HfZrO₄ in Pc, substitutional Ta on the Hf site (Ta_Hf), polar orthorhombic phase, Hf and Zr in alternate (001) planes, charge -1, spin 1, about C1 symmetry, nucleus: O with 2 Zr at 2.03 to 2.17 Å and 1 Hf at 2.10 Å, 3.57 Å from the atom with the most spin by HSE06 hybrid DFT => isotropic ¹⁷O hyperfine constant A_iso -5.41 MHz, anisotropic ¹⁷O hyperfine coupling constant b (A∥ = a + 2b) -1.06 MHz, ¹⁷O nuclear quadrupole coupling e²Qq/h 1.49 MHz, nuclear quadrupole coupling asymmetry η 0.59, spin density integrated over the atom's Voronoi cell 0.026 electrons, s-projected spin magnetization within the atom's PAW sphere 0.001 electrons
monoclinic HfO2 in P21/c, Lu on Hf's site next to Ti on Hf's site, charge 0, spin 1/2, about C1 symmetry, nucleus: O with 1 Ti at 1.82 Å, 1 Hf at 2.19 Å and 1 Lu at 2.24 Å, 2.58 Å from the atom with the most spin by DD-PBE0 on HSE06 geometries => isotropic ¹⁷O hyperfine constant A_iso -14.4 MHz, anisotropic ¹⁷O hyperfine coupling constant b (A∥ = a + 2b) -15.4 MHz, spin density integrated over the atom's Voronoi cell 0.094 electrons
theta-Al2O3 in C2/m, Hf on Al's site, charge 0, spin 1/2, on the Al site with 6 O at a mean 1.93 Å, about Cs symmetry, nucleus: O with 3 Al at 1.75 to 1.88 Å, 3.43 Å from the atom with the most spin by r2SCAN on HSE06 geometries (remark: in a test radical the isotropic part was over 25% off the all-electron value) => isotropic ¹⁷O hyperfine constant A_iso -31.2 MHz, anisotropic ¹⁷O hyperfine coupling constant b (A∥ = a + 2b) -2.98 MHz
monoclinic ZrO₂ in P2₁/c, substitutional Ru on the Zr site (Ru_Zr), charge -3, spin 1/2, about C1 symmetry, nucleus: O with 1 Ru at 2.06 Å and 3 Zr at 2.10 to 2.22 Å, 2.06 Å from the atom with the most spin by PBEsol on HSE06 geometries (remark: this charge is never the stable one) => isotropic ¹⁷O hyperfine constant A_iso -7.39 MHz, anisotropic ¹⁷O hyperfine coupling constant b (A∥ = a + 2b) -7.63 MHz, ¹⁷O nuclear quadrupole coupling e²Qq/h -2.77 MHz, spin density integrated over the atom's Voronoi cell 0.049 electrons